First-principles data

Y2InS (space group R-3m), on the lattice of Sc2InS by PBEsol (remark: doubtful) → average Fermi velocity 4.197 10⁵ m/s
WMoRh2 (space group Pmm2) by HSE06 (remark: doubtful) → average Fermi velocity 6.103 10⁵ m/s
InCuSb2 (space group P2/m), on the lattice of InAuSb2 by optB88-vdW (remark: doubtful) → average Fermi velocity 7.121 10⁵ m/s
L1₂-ordered Pt3Ag, -1.6% uniaxial strain along [001] by PBEsol → average Fermi velocity 4.311 10⁵ m/s, strain energy per atom 1.438 meV/atom, uniaxial stress σ (positive in tension) -1.878 GPa